Calculated properties

Within GGA-PBEsol, cobalt at the aluminum position in Al₃Ni₂ in #164 (Al 2d site) is found to have an on-site magnetic moment of the Co point defect, component along the net moment of the supercell of 1.40 μB. Within GGA-PBEsol, cobalt at the aluminum position in titanium trialuminide (Al₃Ti) in #139 (Al site, Wyckoff position 4d, Al3Ti-type (D0_22)) (remark: it's magnetic in only some functionals) is found to have an on-site magnetic moment of the Co point defect, component along the net moment of the supercell of 0.00 μB. Within GGA-PBEsol, cobalt at the nickel position in nickel monoaluminide (NiAl) in #221 (remark: it's magnetic in only some functionals) is found to have an on-site magnetic moment of the Co point defect, component along the net moment of the supercell of 0.00 μB. Within RPBE, cobalt at the silicon position in zirconium disilicide (ZrSi₂) in #63 (4c silicon site, first neighbor another silicon atom 2.60 Å away) (remark: it's magnetic in only some functionals) is found to have an on-site magnetic moment of the Co point defect, component along the net moment of the supercell of 0.74 μB.